First-principles data

| formula | space group | case | functional | formation energy [eV] |
|---|---|---|---|---|
| CdIn$_{2}$SiAs$_{4}$ | I$\bar{4}$2m | neutral As vacancy, supercell size: 32 atoms, reference: pure elements | r2SCAN meta-GGA | 2.9 |
| TiZrCN | R3m | neutral Ti vacancy, 28-atom cell, from the pure elements | DFT (PBEsol) | 6.3 |